wurtzite AlN in P63mc, Be on Al's site next to a vacancy of Al, charge -1, spin 3/2, about Cs symmetry, nucleus: Al with 4 N at 1.87 to 1.89 Å, 5.02 Å from the atom with the most spin by r2SCAN on HSE06 geometries (remark: a state with opposed spins is lower; the ground state is unsure; the isotropic part lacks core polarization) -> ²⁷Al isotropic hyperfine coupling constant -8.42 MHz, ²⁷Al anisotropic hyperfine constant b (A∥ = a + 2b) 0.38 MHz